Simulation summary

crystal & symmetry & theory & zz component of the Sn electric-field-gradient tensor in its principal axis system [×10²¹ V/m²] & η$_Q$(Sn) & zz component of the Si electric-field-gradient tensor in its principal axis system [×10²¹ V/m²] & η$_Q$(Si) \\
\hline
ordered YSn$_{0.5}$Si$_{0.5}$ & P2$_1$/m & r2SCAN & -14.9 & 0.55 & -2.93 & 0.47 \\